Computed values

Crystal, Space group, System, Functional, Result
BN, F-43m, "P on N's site at the intrinsic stacking fault on (111), charge 0", r2SCAN, shortest interatomic distance from P at the site adjacent to the fault plane (closest site) 1.771 Å; d_NN(P) far from the fault 1.767 Å; relaxation volume Ω_rel in the bulk-like region distant from the fault 10.8 Å³
gallium(III) nitride, P6_3mc, "P replacing N at a mixed edge–screw threading dislocation with an a+c Burgers vector, 1/3⟨11-23⟩ dislocation on (1-100), line parallel to [0001], energetically preferred core among those found, defect–defect distance along the line 10.4 Å", r2SCAN, "nearest-neighbor distance of P at the dislocation core, charge state 0 1.83 Å; net atomic charge of P at the dislocation core from Löwdin population analysis, charge state 0 0.24 e; distance of the lowest-energy site from the dislocation core centre, charge state 0 3.6 Å; excess Voronoi volume, in the undecorated dislocation core, of the lowest-energy site for defect charge 0 15.9 %"